Computed values

ordered SrPb2Te0.5Se2.5 [C2/m, monoclinic] by HSE -> ΔHf -1.11 eV atom⁻¹
SrSnS2 [Pmn21] by HSE (remark: doubtful: it includes the strain energy of another functional's geometry) -> ΔHf -1.30 eV atom⁻¹